{"compound": "hydrogen-passivated (2×1) reconstruction of the silicon (001) surface, outside the reaction site", "system": "reaction SiH3CH3(g) → SiH3* + CH3* (dissociative adsorption) at the two atoms of one dimer (bare Si and bare Si), 2.36 nm² cell", "method": "HSE06-D3(BJ)//r²SCAN+rVV10 with a ωB97M-V cluster correction", "remark": "not checked against measurements", "adsorption energy of the reactant before it reacts (negative values mean binding) [eV]": -0.55, "ΔE_rxn from the separated reactants to the product [eV]": -2.42}